First-principles data

| Compound | System | Method | Remark | Adsorbate–surface Cl–O bond length [Å] | Height along the surface normal, measured from the adsorbate-free slab's topmost heavy atom [Å] |
|---|---|---|---|---|---|
| bare β-Ga2O3(010) | Cl atom (bonded to O of the surface) of reacted Cl2 (split into Cl (on O) and Cl (on Ga)), coverage 0.73 per nm² | r2SCAN+rVV10 | the surface is metastable, as it has a lower form; other products may be lower | 1.69 | 1.4 |